First-principles data

bare Ru(0001) surface, ordered monolayer of the thiol C12H10S (R-SH → RS* + ½ H2, R = biphenyl-4-yl), coverage 3.97 molecules nm⁻², 2 per surface cell
functional: optB88-vdW on rev-vdW-DF2 geometries
remark: not checked against measurements; noisy by about 0.05 eV
work function of the bare surface: 5.32 eV

bare Cu(100) surface, ordered monolayer of the thiol C12H26S (R-SH → RS* + ½ H2, R = dodecyl), coverage 3.94 molecules nm⁻², 1 per surface cell
functional: BEEF-vdW on rev-vdW-DF2 geometries
remark: not checked against measurements
work function of the bare surface: 4.73 eV